Relaxed structures from a DFT study of Nb on Si's site at the Si core of the basal 90° Shockley partial in SiC (P63mc)

They can include metastable forms and reference structures, such as a clean host or a free molecule. Learned potentials proposed many of the starting structures, and made any amorphous part.

The defect in the dipole's cell (C448NbSi447, net moment 1 μB), relaxed in r2SCAN:
896
Lattice="19.5527 -20.1928 -1.5565 17.7566 20.1928 1.5522 0 0 12.3107" pbc="T T T"
Si 8.975 -2.386 -0.185
C 8.89 -5.502 -0.063
C 17.583 -17.965 -0.012
Si 19.372 -17.342 -0.008
C 19.456 -15.449 -0.01
Si 15.939 -14.795 -0.01
Si 21.244 -14.823 -0.011
C 15.97 -12.904 -0.011
C 21.284 -12.921 -0.013
Si 14.205 -12.274 -0.012
Si 19.512 -12.287 -0.012
Si 24.853 -12.311 -0.02
C 14.205 -10.4 -0.013
C 19.521 -10.395 -0.011
C 24.866 -10.399 -0.014
Si 12.429 -9.789 -0.015
Si 17.743 -9.765 -0.011
Si 23.084 -9.756 -0.012
Si 28.434 -9.765 -0.016
C 12.412 -7.915 -0.02
C 17.722 -7.872 -0.01
C 23.076 -7.846 -0.009
C 28.444 -7.836 -0.009
Si 8.884 -7.351 -0.036
Si 14.172 -7.282 -0.012
Si 19.491 -7.24 -0.009
Si 24.858 -7.202 -0.008
Si 30.238 -7.213 -0.014
C 14.131 -5.405 -0.009
C 19.438 -5.35 -0.008
C 24.83 -5.291 -0.003
C 30.266 -5.298 -0.015
Si 10.645 -4.886 -0.019
Si 5.41 -4.811 -0.021
Si 15.875 -4.748 -0.006
Si 21.203 -4.705 -0.009
Si 32.087 -4.697 -0.008
Si 26.622 -4.634 0.035
C 10.654 -3.055 -0.009
C 5.492 -2.925 -0.019
C 15.774 -2.856 0.001
C 21.086 -2.81 -0.011
C 32.174 -2.793 -0.011
Si 13.989 -2.254 0.003
Si 3.792 -2.238 0.011
Si 19.265 -2.197 -0.005
Si 24.65 -2.111 0.016
Si 30.391 -2.119 -0.014
C 13.784 -0.366 0.028
C 19.051 -0.312 -0.002
C 36.009 -0.304 -0.007
C 26.569 -2.711 0.102
C 4.056 -0.345 0.071
Si 5.933 0.243 0.123
Si 11.991 0.229 0.071
Si 27.165 0.538 0.417
Si 9.406 0.204 1.202
C 8.073 -3.027 1.362
Si 25.066 0.546 1.428
C 8.967 2.095 1.413
C 20.235 -17.98 1.534
C 22.12 -15.466 1.53
C 16.807 -15.432 1.528
Si 23.92 -14.851 1.522
Si 18.585 -14.808 1.528
C 13.325 -12.881 1.528
C 18.623 -12.912 1.527
C 23.954 -12.94 1.521
Si 16.857 -12.281 1.527
Si 22.179 -12.296 1.526
C 11.549 -10.407 1.525
C 16.86 -10.397 1.526
C 22.191 -10.395 1.527
C 27.54 -10.411 1.523
Si 9.773 -9.804 1.522
Si 15.085 -9.775 1.526
Si 20.409 -9.762 1.528
Si 25.761 -9.757 1.525
C 9.765 -7.94 1.51
C 15.064 -7.892 1.525
C 20.392 -7.862 1.53
C 25.763 -7.835 1.53
Si 11.53 -7.323 1.525
Si 16.825 -7.256 1.529
Si 22.168 -7.226 1.53
Si 27.552 -7.196 1.536
C 6.257 -5.454 1.516
C 11.51 -5.463 1.529
C 16.773 -5.37 1.532
C 22.119 -5.331 1.531
C 27.562 -5.279 1.549
Si 8.03 -4.876 1.457
Si 13.243 -4.786 1.529
Si 18.527 -4.725 1.532
Si 23.892 -4.676 1.533
Si 29.389 -4.664 1.536
C 2.891 -2.87 1.541
C 13.168 -2.896 1.542
C 18.413 -2.832 1.535
C 23.774 -2.782 1.533
C 29.461 -2.767 1.541
Si 6.373 -2.357 1.526
Si 11.397 -2.311 1.526
Si 16.61 -2.216 1.542
Si 21.936 -2.173 1.533
Si 33.126 -2.177 1.532
C 21.681 -0.292 1.531
C 33.378 -0.284 1.512
Si 19.886 0.33 1.54
Si 35.172 0.335 1.53
Si 29.943 0.391 1.537
C 19.719 2.222 1.542
Si 5.182 2.797 1.544
Si 10.752 2.756 1.515
Si 16.152 2.822 1.546
Si 21.461 2.869 1.54
Si 31.859 2.894 1.546
C 5.249 4.697 1.536
C 10.687 4.659 1.531
C 16.066 4.712 1.542
C 21.392 4.753 1.544
C 31.92 4.78 1.544
Si 7.056 5.307 1.509
Si 12.469 5.314 1.539
Si 17.836 5.356 1.542
Si 23.142 5.41 1.549
Si 28.422 5.463 1.547
C 7.077 7.228 1.527
C 12.444 7.225 1.541
C 17.797 7.251 1.543
C 23.116 7.288 1.545
C 28.424 7.326 1.542
Si 10.655 7.851 1.538
Si 16.013 7.869 1.543
Si 21.34 7.89 1.543
Si 26.649 7.921 1.546
C 10.659 9.769 1.542
C 16.007 9.764 1.544
C 21.328 9.768 1.542
C 26.644 9.781 1.537
Si 14.23 10.4 1.544
Si 19.557 10.397 1.543
Si 24.867 10.386 1.539
C 14.253 12.307 1.547
C 19.572 12.288 1.544
C 24.866 12.253 1.535
Si 16.042 12.929 1.547
Si 21.348 12.9 1.542
C 16.098 14.823 1.55
C 21.39 14.782 1.543
Si 17.893 15.45 1.55
Si 27.668 -2.1 1.608
C 11.155 -0.421 1.592
C 1.347 -0.317 1.55
C 16.391 -0.33 1.559
Si 3.154 0.303 1.567
Si 14.57 0.285 1.583
C 3.354 2.194 1.551
C 14.381 2.178 1.55
C 30.083 2.287 1.561
C 24.898 2.399 1.554
Si 26.652 2.999 1.598
C 26.66 4.854 1.571
C 18.006 17.346 1.556
Si 16.258 17.994 1.553
C 28.175 -0.247 1.744
C 6.746 -0.522 1.759
C 8.278 -0.526 2.472
Si 8.809 -2.357 2.906
Si 8.883 -7.338 3.045
C 8.879 -5.478 3.02
Si 10.619 -4.83 3.049
Si 24.675 -2.118 3.042
C 24.373 -0.238 3.002
C 30.829 -0.25 3.026
Si 22.537 0.361 3.05
Si 7.942 2.718 2.972
C 7.954 4.641 3.026
C 17.579 -17.964 3.066
Si 19.369 -17.34 3.07
C 19.454 -15.447 3.067
Si 15.95 -14.781 3.067
Si 21.242 -14.822 3.066
C 15.977 -12.896 3.067
C 21.282 -12.92 3.065
Si 14.208 -12.275 3.067
Si 19.511 -12.287 3.066
Si 24.855 -12.313 3.058
C 14.207 -10.403 3.066
C 19.52 -10.395 3.067
C 24.867 -10.401 3.064
Si 12.432 -9.793 3.063
Si 17.742 -9.766 3.067
Si 23.085 -9.757 3.066
Si 28.434 -9.765 3.065
C 12.419 -7.925 3.059
C 17.72 -7.873 3.068
C 23.077 -7.846 3.068
C 28.445 -7.838 3.074
Si 14.174 -7.283 3.063
Si 19.489 -7.241 3.069
Si 24.859 -7.202 3.068
Si 30.237 -7.211 3.077
C 14.134 -5.406 3.064
C 19.435 -5.352 3.071
C 24.832 -5.291 3.069
C 30.266 -5.293 3.087
Si 5.41 -4.817 3.065
Si 15.875 -4.746 3.071
Si 21.199 -4.707 3.07
Si 32.092 -4.7 3.077
Si 26.622 -4.627 3.072
C 5.497 -2.939 3.073
C 10.576 -2.936 3.056
C 15.771 -2.853 3.078
C 21.079 -2.815 3.072
C 32.188 -2.804 3.082
C 26.569 -2.693 3.069
Si 3.786 -2.247 3.081
Si 13.98 -2.247 3.086
Si 19.263 -2.198 3.075
Si 30.418 -2.113 3.076
C 13.699 -0.366 3.14
C 3.973 -0.349 3.111
C 19.045 -0.314 3.076
C 36.014 -0.303 3.077
Si 5.766 0.241 3.147
Si 0.511 0.321 3.095
Si 17.245 0.312 3.087
Si 32.574 0.36 3.058
C 6.068 2.131 3.068
C 11.662 2.119 3.086
C 17.068 2.205 3.083
C 22.345 2.25 3.081
C 32.714 2.255 3.078
C 27.525 2.38 3.138
Si 2.489 2.831 3.093
Si 13.452 2.782 3.09
Si 18.821 2.844 3.08
Si 24.058 2.94 3.098
Si 34.488 2.871 3.078
Si 29.276 3.001 3.09
C 13.377 4.68 3.081
C 18.738 4.731 3.081
C 24.024 4.81 3.099
C 29.298 4.854 3.081
Si 9.758 5.278 3.065
Si 15.156 5.335 3.082
Si 20.497 5.376 3.082
Si 31.069 5.438 3.081
Si 25.776 5.454 3.101
C 9.758 7.206 3.075
C 15.122 7.238 3.082
C 20.461 7.265 3.082
C 25.766 7.319 3.087
Si 7.978 7.861 3.069
Si 13.333 7.859 3.082
Si 18.682 7.879 3.081
Si 23.991 7.909 3.084
Si 29.31 7.922 3.081
C 13.333 9.765 3.083
C 18.672 9.766 3.082
C 23.982 9.774 3.079
Si 11.554 10.415 3.082
Si 16.899 10.399 3.083
Si 22.21 10.393 3.08
C 11.571 12.338 3.087
C 16.92 12.297 3.085
C 22.217 12.273 3.08
Si 13.369 12.947 3.086
Si 18.7 12.918 3.084
Si 23.991 12.87 3.073
C 13.416 14.847 3.088
C 18.755 14.808 3.087
Si 20.54 15.428 3.085
Si 15.226 15.465 3.089
C 15.335 17.363 3.091
Si 18.914 17.979 3.095
Si 11.82 0.219 3.187
Si 27.875 0.567 3.434
Si 8.34 0.213 4.294
C 8.058 -3.006 4.496
Si 29.978 0.54 4.477
C 8.796 2.081 4.503
C 20.23 -17.978 4.609
Si 22.037 -17.359 4.612
C 22.119 -15.464 4.604
C 16.806 -15.433 4.606
Si 18.584 -14.808 4.607
Si 23.919 -14.85 4.597
C 13.323 -12.887 4.606
C 18.623 -12.912 4.606
C 23.953 -12.939 4.597
Si 16.857 -12.28 4.607
Si 22.178 -12.296 4.603
C 11.55 -10.408 4.602
C 16.86 -10.396 4.606
C 22.191 -10.395 4.605
C 27.539 -10.413 4.6
Si 9.773 -9.806 4.597
Si 15.085 -9.773 4.605
Si 20.409 -9.761 4.606
Si 25.761 -9.756 4.603
C 9.766 -7.943 4.583
C 15.063 -7.89 4.604
C 20.393 -7.86 4.607
C 25.761 -7.833 4.607
Si 11.529 -7.321 4.589
Si 16.824 -7.255 4.606
Si 22.17 -7.224 4.607
Si 27.546 -7.185 4.611
C 6.258 -5.461 4.597
C 11.508 -5.457 4.582
C 16.772 -5.37 4.609
C 22.125 -5.325 4.608
C 27.537 -5.253 4.62
Si 8.021 -4.867 4.556
Si 13.249 -4.797 4.604
Si 18.527 -4.726 4.61
Si 23.903 -4.67 4.606
Si 29.34 -4.608 4.611
C 2.893 -2.865 4.622
C 13.182 -2.917 4.613
C 18.412 -2.833 4.614
C 23.806 -2.766 4.599
C 29.337 -2.629 4.608
Si 11.416 -2.364 4.626
Si 6.377 -2.298 4.609
Si 16.611 -2.217 4.618
Si 21.948 -2.172 4.604
Si 33.137 -2.176 4.61
C 1.361 -0.317 4.645
C 16.404 -0.331 4.625
C 21.693 -0.291 4.588
C 33.383 -0.285 4.604
Si 14.595 0.287 4.641
Si 19.89 0.329 4.607
Si 35.172 0.337 4.616
Si 25.092 0.394 4.582
C 3.368 2.189 4.636
C 14.397 2.18 4.624
C 19.716 2.221 4.618
C 24.949 2.292 4.624
C 30.142 2.392 4.618
Si 10.683 2.684 4.599
Si 5.202 2.782 4.628
Si 16.16 2.825 4.622
Si 21.457 2.868 4.618
Si 31.893 2.938 4.617
C 10.654 4.618 4.61
C 5.256 4.687 4.616
C 16.071 4.714 4.62
C 21.389 4.753 4.621
C 26.656 4.844 4.639
C 31.941 4.81 4.618
Si 7.063 5.293 4.588
Si 12.452 5.294 4.617
Si 17.839 5.357 4.62
Si 23.135 5.422 4.626
Si 28.422 5.454 4.627
C 7.08 7.221 4.604
C 12.436 7.214 4.618
C 17.799 7.252 4.62
C 23.112 7.296 4.623
C 28.424 7.321 4.621
Si 10.653 7.852 4.615
Si 16.014 7.87 4.62
Si 21.337 7.893 4.621
Si 26.65 7.921 4.622
C 10.659 9.769 4.619
C 16.008 9.765 4.621
C 21.326 9.77 4.62
C 26.644 9.78 4.614
Si 14.231 10.402 4.621
Si 19.556 10.398 4.621
Si 24.868 10.389 4.616
C 14.253 12.309 4.624
C 19.571 12.288 4.623
C 24.867 12.258 4.611
Si 16.042 12.929 4.624
Si 21.346 12.9 4.62
C 16.099 14.823 4.627
C 21.389 14.78 4.622
Si 17.895 15.45 4.627
C 18.009 17.348 4.633
Si 16.26 17.994 4.632
Si 27.371 -2.065 4.657
C 6.594 -0.402 4.688
C 26.849 -0.232 4.735
Si 3.181 0.298 4.669
Si 26.66 2.986 4.656
C 11.025 -0.534 4.836
C 9.483 -0.554 5.513
Si 8.975 -2.386 5.97
C 17.576 -17.965 6.145
Si 19.369 -17.342 6.149
C 19.454 -15.449 6.146
Si 15.939 -14.793 6.144
Si 21.243 -14.824 6.145
C 15.971 -12.903 6.144
C 21.283 -12.921 6.143
Si 14.206 -12.274 6.144
Si 19.512 -12.288 6.144
Si 24.853 -12.311 6.136
C 14.205 -10.4 6.142
C 19.521 -10.395 6.144
C 24.865 -10.4 6.141
Si 12.429 -9.789 6.141
Si 17.743 -9.765 6.145
Si 23.083 -9.757 6.143
Si 28.434 -9.764 6.14
C 12.412 -7.915 6.136
C 17.721 -7.872 6.145
C 23.075 -7.847 6.146
C 28.444 -7.835 6.146
Si 8.884 -7.352 6.12
Si 14.172 -7.282 6.143
Si 19.49 -7.24 6.146
Si 24.857 -7.203 6.146
Si 30.237 -7.212 6.138
C 8.89 -5.503 6.092
C 14.131 -5.405 6.147
C 19.437 -5.35 6.148
C 30.265 -5.296 6.133
Si 10.645 -4.886 6.136
Si 5.41 -4.811 6.134
Si 15.875 -4.748 6.149
Si 21.202 -4.706 6.147
Si 32.086 -4.694 6.144
C 10.654 -3.055 6.146
C 5.492 -2.925 6.137
C 21.087 -2.81 6.146
C 32.172 -2.79 6.137
Si 30.387 -2.111 6.126
C 24.252 -0.255 6.115
C 30.706 -0.222 6.055
Si 22.496 0.354 6.137
Si 32.524 0.371 6.116
C 11.688 2.121 6.142
Si 7.953 2.722 6.091
Si 24.06 2.938 6.15
C 7.958 4.644 6.126
Si 9.759 5.281 6.145
Si 7.978 7.861 6.147
C 24.827 -5.293 6.151
Si 26.615 -4.635 6.173
C 15.774 -2.857 6.157
C 26.551 -2.713 6.215
Si 13.989 -2.254 6.159
Si 3.791 -2.238 6.167
Si 19.266 -2.197 6.152
Si 24.642 -2.119 6.164
C 13.784 -0.366 6.183
C 4.056 -0.345 6.228
C 19.054 -0.312 6.155
C 36.008 -0.303 6.157
Si 11.991 0.228 6.226
Si 0.499 0.323 6.172
Si 17.24 0.311 6.167
C 6.099 2.14 6.184
C 17.066 2.204 6.163
C 22.342 2.248 6.152
C 32.705 2.258 6.153
C 27.504 2.369 6.201
Si 13.464 2.794 6.154
Si 18.822 2.842 6.16
Si 34.485 2.87 6.158
Si 29.264 2.958 6.163
C 13.381 4.687 6.156
C 18.739 4.73 6.16
C 24.025 4.808 6.155
C 29.291 4.827 6.164
Si 15.159 5.338 6.157
Si 20.498 5.375 6.16
Si 31.063 5.428 6.158
Si 25.777 5.457 6.169
C 9.759 7.208 6.152
C 15.124 7.239 6.158
C 20.462 7.264 6.16
C 25.766 7.321 6.161
Si 13.334 7.858 6.156
Si 18.682 7.879 6.16
Si 23.991 7.91 6.16
Si 29.31 7.922 6.159
C 13.335 9.763 6.159
C 18.672 9.766 6.16
C 23.982 9.775 6.156
Si 11.557 10.41 6.159
Si 16.899 10.399 6.161
Si 22.21 10.393 6.158
C 11.577 12.327 6.163
C 16.919 12.297 6.163
C 22.217 12.272 6.158
Si 13.372 12.945 6.165
Si 18.7 12.919 6.162
Si 23.991 12.867 6.153
C 13.422 14.844 6.168
C 18.755 14.809 6.165
Si 20.541 15.431 6.164
Si 15.229 15.464 6.167
C 15.342 17.361 6.17
Si 18.915 17.98 6.177
Si 5.933 0.243 6.279
Si 27.177 0.544 6.422
Si 9.406 0.204 7.357
C 8.073 -3.027 7.518
Si 8.03 -4.876 7.612
C 28.235 -0.351 7.557
Si 29.96 0.402 7.615
Si 25.1 0.541 7.584
C 8.967 2.095 7.568
C 20.231 -17.98 7.69
C 22.119 -15.466 7.685
C 16.804 -15.433 7.683
Si 23.919 -14.852 7.677
Si 18.583 -14.809 7.683
C 13.328 -12.881 7.683
C 18.623 -12.912 7.683
C 23.953 -12.94 7.677
Si 16.856 -12.281 7.682
Si 22.178 -12.296 7.681
C 11.55 -10.409 7.681
C 16.86 -10.397 7.682
C 22.191 -10.395 7.683
C 27.54 -10.411 7.678
Si 9.773 -9.806 7.678
Si 15.085 -9.775 7.682
Si 20.409 -9.761 7.684
Si 25.761 -9.756 7.68
C 9.765 -7.941 7.666
C 15.064 -7.892 7.681
C 20.392 -7.861 7.685
C 25.763 -7.834 7.685
Si 11.53 -7.324 7.681
Si 16.825 -7.256 7.684
Si 22.169 -7.225 7.685
Si 27.55 -7.192 7.689
C 6.257 -5.455 7.671
C 11.51 -5.463 7.684
C 16.774 -5.37 7.687
C 22.121 -5.329 7.687
C 27.56 -5.271 7.697
Si 13.242 -4.786 7.685
Si 18.528 -4.725 7.688
Si 23.895 -4.675 7.689
Si 29.394 -4.673 7.69
C 2.89 -2.87 7.698
C 13.168 -2.896 7.697
C 18.413 -2.832 7.691
C 23.78 -2.779 7.692
C 29.47 -2.787 7.688
Si 6.374 -2.357 7.682
Si 11.397 -2.311 7.681
Si 16.61 -2.216 7.698
Si 21.94 -2.173 7.69
Si 33.114 -2.175 7.685
Si 27.671 -2.133 7.676
C 11.155 -0.421 7.748
C 1.346 -0.317 7.709
C 16.391 -0.331 7.715
C 21.693 -0.291 7.689
C 33.344 -0.28 7.672
Si 3.153 0.303 7.724
Si 14.57 0.285 7.739
Si 19.893 0.33 7.697
Si 35.155 0.337 7.689
C 3.353 2.194 7.707
C 14.381 2.178 7.706
C 19.723 2.222 7.697
C 30.082 2.293 7.694
C 24.908 2.39 7.7
Si 5.182 2.796 7.7
Si 10.752 2.757 7.671
Si 16.152 2.822 7.701
Si 21.466 2.868 7.695
Si 31.858 2.899 7.693
Si 26.65 3.021 7.729
C 5.248 4.697 7.691
C 10.687 4.659 7.686
C 16.066 4.712 7.698
C 21.394 4.752 7.699
C 31.922 4.783 7.696
C 26.658 4.87 7.71
Si 7.056 5.307 7.664
Si 12.469 5.315 7.695
Si 17.836 5.356 7.698
Si 23.145 5.408 7.703
Si 28.428 5.459 7.704
C 7.077 7.228 7.682
C 12.444 7.225 7.696
C 17.797 7.251 7.698
C 23.117 7.286 7.7
C 28.427 7.325 7.698
Si 10.655 7.852 7.693
Si 16.012 7.869 7.698
Si 21.341 7.89 7.699
Si 26.651 7.918 7.7
C 10.658 9.769 7.697
C 16.007 9.764 7.699
C 21.328 9.767 7.697
C 26.644 9.779 7.692
Si 14.23 10.4 7.7
Si 19.558 10.397 7.699
Si 24.868 10.386 7.694
C 14.253 12.307 7.703
C 19.572 12.288 7.7
C 24.866 12.253 7.69
Si 16.042 12.929 7.703
Si 21.348 12.9 7.698
C 16.098 14.823 7.706
C 21.39 14.782 7.699
Si 17.893 15.45 7.706
C 18.006 17.347 7.713
Si 16.258 17.994 7.71
C 6.746 -0.522 7.914
C 8.278 -0.527 8.627
Si 8.809 -2.357 9.061
Si 7.942 2.719 9.127
C 17.571 -17.965 9.221
Si 19.365 -17.341 9.225
C 19.451 -15.448 9.223
Si 15.948 -14.782 9.224
Si 21.24 -14.823 9.222
C 15.977 -12.897 9.223
C 21.282 -12.921 9.22
Si 14.208 -12.276 9.223
Si 19.511 -12.288 9.222
Si 24.855 -12.313 9.213
C 14.207 -10.403 9.222
C 19.52 -10.395 9.222
C 24.867 -10.4 9.219
Si 12.432 -9.794 9.219
Si 17.742 -9.766 9.222
Si 23.085 -9.756 9.221
Si 28.433 -9.764 9.22
C 12.419 -7.925 9.214
C 17.721 -7.873 9.223
C 23.079 -7.843 9.223
C 28.443 -7.835 9.228
Si 8.883 -7.339 9.2
Si 14.174 -7.283 9.218
Si 19.49 -7.241 9.224
Si 24.862 -7.198 9.224
Si 30.238 -7.215 9.233
C 8.879 -5.479 9.175
C 14.134 -5.406 9.22
C 19.437 -5.351 9.227
C 24.838 -5.284 9.224
C 30.267 -5.303 9.244
Si 5.41 -4.817 9.22
Si 10.619 -4.831 9.204
Si 15.875 -4.746 9.226
Si 21.201 -4.707 9.226
Si 32.088 -4.7 9.231
Si 26.632 -4.619 9.226
C 5.497 -2.939 9.228
C 10.576 -2.936 9.212
C 15.771 -2.853 9.234
C 21.083 -2.814 9.228
C 32.177 -2.8 9.236
C 26.592 -2.663 9.219
Si 3.786 -2.247 9.236
Si 13.98 -2.247 9.241
Si 19.264 -2.198 9.23
Si 24.688 -2.112 9.201
Si 30.399 -2.126 9.233
C 19.046 -0.314 9.229
C 36.001 -0.302 9.234
C 24.401 -0.233 9.17
C 30.737 -0.245 9.184
Si 17.246 0.312 9.242
Si 22.549 0.363 9.209
Si 32.525 0.369 9.217
C 6.069 2.131 9.223
C 11.662 2.119 9.242
C 17.069 2.205 9.237
C 22.351 2.25 9.236
C 32.697 2.258 9.234
Si 2.487 2.83 9.249
Si 13.452 2.782 9.245
Si 18.823 2.844 9.234
Si 34.479 2.87 9.234
C 7.954 4.641 9.182
C 13.376 4.68 9.236
C 18.739 4.731 9.236
C 29.308 4.844 9.237
Si 9.758 5.278 9.22
Si 15.156 5.335 9.238
Si 20.499 5.376 9.237
Si 31.07 5.436 9.237
C 9.758 7.206 9.23
C 15.122 7.238 9.237
C 20.462 7.264 9.237
C 25.769 7.315 9.243
Si 7.978 7.861 9.225
Si 13.333 7.859 9.237
Si 18.682 7.879 9.237
Si 23.993 7.907 9.239
Si 29.311 7.92 9.237
C 13.333 9.765 9.239
C 18.672 9.766 9.237
C 23.983 9.773 9.234
Si 11.554 10.415 9.237
Si 16.899 10.399 9.238
Si 22.211 10.392 9.236
C 11.57 12.338 9.241
C 16.92 12.297 9.241
C 22.217 12.272 9.235
Si 13.368 12.948 9.241
Si 18.7 12.918 9.24
Si 23.991 12.87 9.229
C 13.413 14.849 9.243
C 18.755 14.808 9.243
Si 20.54 15.428 9.241
Si 15.223 15.467 9.244
C 15.327 17.366 9.246
C 13.699 -0.366 9.296
C 3.974 -0.349 9.266
Si 5.767 0.24 9.302
Si 11.82 0.22 9.343
Si 0.504 0.321 9.251
C 27.506 2.465 9.272
Si 24.068 2.934 9.254
Si 29.272 2.974 9.252
C 24.029 4.805 9.252
Si 25.782 5.449 9.257
Si 18.913 17.98 9.252
Nb 27.85 0.424 9.444
Si 8.34 0.213 10.449
C 9.766 -7.943 10.738
Si 11.529 -7.322 10.744
C 11.508 -5.457 10.737
Si 8.022 -4.867 10.711
C 8.059 -3.006 10.651
C 21.691 -0.29 10.74
Si 29.952 0.523 10.736
C 8.796 2.081 10.658
Si 7.063 5.293 10.743
C 20.23 -17.978 10.763
Si 22.037 -17.359 10.766
C 22.119 -15.464 10.759
C 16.805 -15.434 10.763
Si 18.584 -14.809 10.763
Si 23.919 -14.85 10.752
C 13.322 -12.889 10.762
C 18.623 -12.913 10.762
C 23.953 -12.939 10.752
Si 16.857 -12.281 10.762
Si 22.178 -12.295 10.758
C 11.55 -10.409 10.757
C 16.86 -10.397 10.762
C 22.191 -10.394 10.76
C 27.539 -10.412 10.755
Si 9.774 -9.806 10.752
Si 15.085 -9.774 10.76
Si 20.41 -9.76 10.761
Si 25.761 -9.756 10.758
C 15.063 -7.89 10.759
C 20.394 -7.859 10.762
C 25.762 -7.832 10.763
Si 16.825 -7.255 10.762
Si 22.172 -7.222 10.763
Si 27.546 -7.183 10.767
C 6.258 -5.461 10.752
C 16.773 -5.37 10.765
C 22.129 -5.323 10.764
C 27.538 -5.248 10.779
Si 13.249 -4.797 10.759
Si 18.527 -4.725 10.765
Si 23.908 -4.666 10.763
Si 29.346 -4.619 10.771
C 2.892 -2.865 10.777
C 13.182 -2.917 10.769
C 18.412 -2.833 10.769
C 23.816 -2.762 10.756
C 29.348 -2.652 10.776
Si 11.416 -2.364 10.782
Si 6.378 -2.298 10.764
Si 16.611 -2.216 10.772
Si 21.953 -2.17 10.76
Si 33.126 -2.177 10.766
Si 27.395 -2.09 10.85
C 6.595 -0.402 10.844
C 1.361 -0.317 10.797
C 16.404 -0.331 10.779
C 33.348 -0.282 10.759
Si 3.181 0.298 10.823
Si 14.595 0.287 10.796
Si 19.889 0.329 10.76
Si 35.154 0.337 10.77
Si 25.11 0.399 10.771
C 3.368 2.188 10.79
C 14.397 2.18 10.778
C 19.717 2.222 10.772
C 24.944 2.294 10.791
C 30.137 2.385 10.797
Si 10.683 2.684 10.754
Si 5.202 2.782 10.783
Si 16.16 2.825 10.776
Si 21.459 2.868 10.772
Si 31.887 2.936 10.782
Si 26.658 2.977 10.828
C 10.654 4.619 10.766
C 5.256 4.687 10.771
C 16.071 4.714 10.775
C 21.391 4.754 10.775
C 26.658 4.84 10.804
C 31.939 4.809 10.776
Si 12.452 5.295 10.772
Si 17.839 5.357 10.775
Si 23.139 5.42 10.78
Si 28.426 5.445 10.782
C 7.08 7.221 10.76
C 12.436 7.214 10.773
C 17.799 7.252 10.775
C 23.113 7.294 10.777
C 28.426 7.315 10.776
Si 10.653 7.852 10.77
Si 16.014 7.87 10.775
Si 21.338 7.893 10.776
Si 26.651 7.916 10.779
C 10.658 9.77 10.774
C 16.007 9.765 10.776
C 21.327 9.769 10.775
C 26.644 9.777 10.77
Si 14.23 10.402 10.776
Si 19.557 10.398 10.776
Si 24.869 10.387 10.771
C 14.252 12.309 10.779
C 19.572 12.287 10.778
C 24.868 12.257 10.767
Si 16.041 12.93 10.779
Si 21.347 12.899 10.775
C 16.097 14.825 10.782
C 21.389 14.78 10.777
Si 17.893 15.451 10.782
C 18.005 17.35 10.789
Si 16.254 17.995 10.787
C 11.025 -0.534 10.992
C 26.855 -0.279 11.083
C 9.483 -0.554 11.668
Si 7.953 2.722 12.246
C 24.231 -0.253 12.276
C 30.693 -0.234 12.279
Si 0.499 0.323 12.322
Si 17.238 0.311 12.321
Si 22.485 0.356 12.291
Si 32.516 0.366 12.297
C 6.099 2.14 12.339
C 11.688 2.121 12.297
C 17.065 2.204 12.318
C 22.338 2.25 12.309
C 32.703 2.253 12.316
Si 13.464 2.794 12.309
Si 18.822 2.842 12.314
Si 24.055 2.943 12.312
Si 34.483 2.868 12.316
Si 29.26 2.951 12.339
C 7.958 4.644 12.281
C 13.381 4.687 12.311
C 18.739 4.73 12.314
C 24.023 4.81 12.313
C 29.289 4.823 12.326
Si 9.759 5.281 12.3
Si 15.159 5.338 12.312
Si 20.498 5.375 12.315
Si 25.779 5.449 12.333
Si 31.061 5.425 12.316
C 9.759 7.209 12.308
C 15.124 7.239 12.313
C 20.462 7.264 12.315
C 25.767 7.316 12.321
Si 7.978 7.861 12.302
Si 13.334 7.857 12.311
Si 18.682 7.879 12.315
Si 23.992 7.907 12.316
Si 29.31 7.921 12.313
C 13.335 9.762 12.314
C 18.672 9.766 12.315
C 23.983 9.773 12.311
Si 11.557 10.41 12.315
Si 16.898 10.399 12.316
Si 22.211 10.392 12.313
C 11.577 12.326 12.32
C 16.919 12.298 12.318
C 22.217 12.272 12.313
Si 13.371 12.945 12.32
Si 18.7 12.919 12.317
Si 23.992 12.867 12.308
C 13.42 14.845 12.323
C 18.755 14.809 12.32
Si 20.54 15.431 12.319
Si 15.226 15.465 12.322
C 15.335 17.364 12.326
Si 18.914 17.98 12.331
C 27.504 2.357 12.384
